Simulation summary

Formula  Space group  System  Functional  Remark  Result
silicon (Si)  Fd-3m  substitutional O on the Si site at the 90° Shockley partial dislocation, Burgers vector 1/6⟨112⟩, line along ⟨110⟩, glide plane (111), core structure: glide set, with the single-period reconstruction, one defect per 15.4 Å of line  r²SCAN  -  distance from O to its nearest atom (in the bulk, charge 0) 1.69 Å; Löwdin charge of O (in the bulk, charge 0) -0.78 e; relaxation volume (in the bulk, charge 0) -13.0 Å³
Si0.5Ge0.5(100) (2×1), H-capped on every dimer atom, with 3.3 nm⁻² of extra O added  -  recoil ejection of SiHO from the surface, one trajectory at a recoil energy of 11.79 eV, collective outward-normal kick to SiHO including bridging ligands, 1 Si-Ge, 1 Si-O and 1 O-Si surface bonds, Si 1.36 Å below the highest atom, 1.22 nm² cell, 0 K  r2SCAN molecular dynamics  -  largest displacement in the slab (as the SiHO comes clear) 0.93 Å
GaAs(110) with Ga–OH and As–H termination, one ligand per top-layer atom  -  etch step *Ga + *AsH + HF(g) + NH3(g) → *Ga-F + *AsH-H + NH3(g) (HF splitting its H-F bond over Ga and AsH, with NH3 as the proton's relay), surface area of 1.35 nm² per cell  r2SCAN+rVV10  not checked against measurements; other bonds change too; the surface is metastable, as it has a lower form  reaction energy (from the separated reactants to the separated products) 0.79 eV; reaction energy (from the separated reactants to the adsorbed products, before desorption) 0.01 eV
wurtzite beryllia  P63mc  Li_Be–F_O, global-minimum configuration found for each charge state  HSEsol  not checked against measurements  lowest principal value of the elastic dipole (positive if it expands the crystal) (charge 0) 6.4 eV; middle principal value of the elastic dipole (positive if it expands the crystal) (charge 0) 7.3 eV; highest principal value of the elastic dipole (positive if it expands the crystal) (charge 0) 7.9 eV
an extra F atom in amorphous Ta4N  -  in one cell, at the most stable site, with nearby atoms Ta 2.06, Ta 2.16, Ta 2.19 Å away  r²SCAN  a most stable site has a host atom moved to another place, and a lower one may have been missed; a learned potential made the glass  vibrational frequency of F in the fixed host (lowest of three modes) 134 cm⁻¹; vibrational frequency of F in the fixed host (middle of three modes) 350 cm⁻¹; vibrational frequency of F in the fixed host (highest of three modes) 505 cm⁻¹
reaction Al(N(CH3)2)3* → Al(N(CH3)2)2* + N(CH3)2* on Al-terminated RuAl(100) precovered with 3.1 N(CH3)2 per nm²  -  in-plane cell area 1.61 nm²  r2SCAN+rVV10//rev-vdW-DF2  the same calculation in rev-vdW-DF2 missed its lab check on clean surfaces' barriers; the layer rearranges into a higher form than its reference, and a lower one may exist; the search may have missed a lower arrangement of the layer  activation barrier from the adsorbed reactant 0.97 eV; energy of the transition state less that on the clean surface, both relative to the gas 0.53 eV
tantalum metal (Ta)  Im-3m  Os diffusion by exchange with a vacancy, occupying the Ta lattice site, associated with a missing Ta atom  PBEsol on r2SCAN geometries  not checked against measurements  migration barrier (in all three dimensions) 2.20 eV; top of the highest hop in which the guest moves (above the lowest guest-vacancy pair) 2.20 eV; solute-vacancy binding energy (positive if they attract) 0.28 eV
Si dangling bond (backed by three N) after F addition, near the interface of Si3N4 on the polar faces of Al0.25Ga0.75N  -  interface 2, Al0.25Ga0.75N (000-1) (N face)/amorphous Si3N4, d = 1.0 Å into the Si3N4  HSE06  one site in one model; this method missed its lab check  isotropic N-14 hyperfine coupling of the atom with the most spin (charge state +1) 29.3 MHz
Cl2 adsorbed on bare Pt(111)  -  coverage 0.94 per nm², reacted: split into 2 × Cl (on Pt), 1 Cl-Cl bond opened  r2SCAN+rVV10  -  net Bader charge on the adsorbate's original atoms -0.63 e; work function change on adsorption -0.28 eV
MeOH adsorbed on zinc-blende ZnS(110), with one H2S for each top Zn, a third of them split into SH and H  -  non-dissociative adsorption, θ = 0.82 nm⁻²  r2SCAN+rVV10  not checked against measurements; the surface is metastable, as it has a lower form  adsorption energy (negative if bound) -0.61 eV
the gas-phase protolysis Ru(C2H5)Cp(CO)2 + CH3CH2OH → Ru(CH3CH2O)Cp(CO)2 + C2H6  -  -  PW6B95-D3(BJ)//ωB97X-D3(BJ)  the same calculation in ωB97M-V missed its lab check on activation energies  activation enthalpy at 298 K (from separated reactants, singlet path) 203.4 kJ/mol
monoclinic HfO2  P21/c  Nb on Hf's site next to Sc on Hf's site, in its lowest form at each charge  HSEsol  the supercell may bias an open shell's anisotropy; not checked against measurements  lowest principal value of the elastic dipole (positive if it expands the crystal) (charge -1, Fermi level at the valence band top) -4.6 eV; middle principal value of the elastic dipole (positive if it expands the crystal) (charge -1, Fermi level at the valence band top) -1.4 eV; highest principal value of the elastic dipole (positive if it expands the crystal) (charge -1, Fermi level at the valence band top) 2.9 eV